Simulation summary

We ran RPBE on V_O defect in the interface region of SiO₂ on Ge(001) (0.5 Å into the amorphous SiO2 from interface 1, total charge 0, reaction: Si-Ge + H2O → Si-OH + H-Ge) (remark: one path at one site in one model; may include a change elsewhere in the stack; more than one step, with one saddle converged; not checked against measurements) and found that its apparent reaction barrier measured from the isolated neutral site and gaseous H₂O is 1.54 eV.